Computed values

Hf2MnCo5B2 [P4/mbm]; r2SCAN meta-GGA (remark: the magnetic order is undecided); largest atomic magnetic moment: 3.50 Bohr magnetons; net magnetization: 0.56 T; unsigned degree of spin polarisation at E$_{F}$: 56 %; energy gain of the FM state over the most stable alternative spin configuration: 3 meV per magnetic atom
Hf$_{12}$N$_{13}$ (212) [P$\bar{1}$, No. 2]; r2SCAN meta-GGA; vacuum work function: 2.1 eV
WNbCsO$_{5}$F$_{2}$ [P1, No. 1]; HSE06 hybrid DFT; calculated direct gap E$_{g}$^dir: 4.62 eV
Ga$_{4}$Pd$_{6}$La [P$\bar{6}$m2, No. 187]; r2SCAN meta-GGA; density ρ: 9.56 g/cm³; formation energy with respect to competing phases: -42 meV per atom; cohesive energy per atom: 4.42 eV per atom; density of states at the Fermi level: 0.45 per eV per atom